Computed values

HSE06 predicts that a (10-10)-oriented Hf2AlB6 surface [P6/mmm, hexagonal] (18.5 Å thick layer) has a density of states within about 0.2 eV of the Fermi energy of 0.204 states/eV per atom.
PBEsol predicts that a (110)-oriented WMnFeAl surface [F-43m, cubic] (6.2 Å thick layer) has a surface energy γ of 3.05 J m⁻².